Simulation summary

amorphous InGaZnO4 (a-InGaZnO4), O atom (bonded to 3 Ga; 2.72 Å from the defect) at an O vacancy (charge +2; the missing O was bonded to 1 In and 2 Ga; nearest metals In at 2.1 Å, Ga at 2.6 Å, Ga at 2.7 Å, Ga at 2.8 Å and Zn at 3.0 Å) | r2SCAN meta-GGA (remark: such values missed their lab check; a learned potential made the glass; includes a lasting rearrangement of the glass) | quadrupole coupling C_Q of ¹⁷O 4.77 MHz | field-gradient asymmetry η 0.80